formula & space group & measured & functional & ΔHf [eV per atom] \\
\hline
δ-NTa & - & NTa (phase not stated): formation enthalpy -252.3 kJ/mol, or -1.307 eV/atom (298 K) & DFT (r2SCAN) & -0.96 \\
CuGePSe & R3m & - & DFT (r2SCAN) & -0.20 \\
Co3Ga4Li & Pmmm & - & DFT (r2SCAN) & -0.18 \\
Pa2S6V & C2/m & - & r2SCAN+rVV10 & -1.70 \\
GaAlN2 & P3m1 & - & r2SCAN+rVV10 & -1.19 \\
Lu4Mg3O9 & R32 & - & DFT (r2SCAN) & -3.29 \\
CoMn3Si4 & R3 & - & DFT (r2SCAN) & -0.34 \\
Ag2MgSr & P63/mmc & - & MS2 & -0.20 \\
GeSc2 & Pnma & - & DFT (r2SCAN) & -0.74 \\
Nb2O7Sr2 & Fd-3m & - & DFT (r2SCAN) & -3.13 \\
Ge5La8Pb & I-4 & - & DFT (r2SCAN) & -0.94 \\
BaNpO3 & Pm-3m & - & DFT (r2SCAN) & -3.39 \\
Co3Mn2Si & Cmmm & - & DFT (r2SCAN) & -0.33 \\
Ga2O7Si2 & C2/m & - & DFT (r2SCAN) & -2.54 \\
CuLaOSe & P4/nmm & - & DFT (r2SCAN) & -2.22 \\
O3ScY & Pnma & - & DFT (r2SCAN) & -3.85 \\